Simulation summary

Substitutional platinum on the aluminum site (Pt_{Al}) in nickel monoaluminide (Pm3̄m) (chemical potentials bounded by the elemental phases or spontaneous vacancy formation, competing compounds not considered) was studied in optB86b-vdW on r²SCAN geometries (remark: not checked against measurements), where its Pt impurity formation energy in the Ni-rich limit, referenced to bulk Pt equals -0.64 eV and its Pt impurity formation energy in the Al-rich limit, referenced to bulk Pt equals 0.42 eV.
Within HSE06-D3//r²SCAN+rVV10, Ta(NMe2)5 adsorbed on amorphous Si3N4 with 4.3 NH2 and 4.3 NH per nm² (coverage 0.86 per nm², intact) (remark: not checked against measurements; one small patch, and a learned potential made the glass; the surface is metastable, as it has a lower form) is found to have an adsorption energy (negative if bound) of -1.15 eV.
Within B3LYP-D4/C-PCM, the first transition state in the aqueous cleavage of the In-O bond of [In(OH)3-OSi(OH)3]⁻ (a cluster model of a silicate of In) by HF (3 further explicit waters, etchant at 1 mol/L, a path on which the metal first binds the new group; at this point: In-F forms) is found to have a r(In–O_leaving) of 2.054 Å, a magnitude of the imaginary wavenumber of 84 cm^-1, an indium–fluorine separation along the forming bond of 2.909 Å and an entering group–reaction centre–leaving group angle of 82 degrees.
NiSi-on-NiSi(111) thermal ALD (Ni/Si-terminated starting surface, Ni(CH₂CHCH₂)₂ pulse, then SiHCl₃ pulse, then H₂ pulse) (doses: 10 Pa for 2 s then 100 Pa for 10 s then 100 Pa for 10 s, with 5 s purges) was studied in a mean-field microkinetic model on rev-vdW-DF2 (worse than guessing on published processes) (remark: this model missed its lab check; growth from the precursor alone may be false; the model has no sink for the precursor's carbon, so any that stays limits growth; self-limited growth, off the film's composition, with solid C favoured), where its net growth per cycle (GPC) of Ni at 300 °C equals 1.1 atoms/nm² and its net growth per cycle (GPC) of Si at 300 °C equals 0.00 atoms/nm².